DFT results

Formula, System, Theory, Remark, "Cl 2p3/2 binding energy (referenced to the vacuum level of the adsorbate-free surface, calibrated to one measured line) [eV]"
bare monoclinic HfO2(-111), "Cl atom (in Cl3Zr; bonded to Zr, and to Hf of the surface; one of 2 alike) of the adsorbed product of the step ZrCl4 → ZrCl3* + Cl*, coverage 0.76 per nm²", HSE06 ΔSCF on r2SCAN+rVV10 geometries, "its lab check passed, but had no case like this; the product may have lower forms", 204.49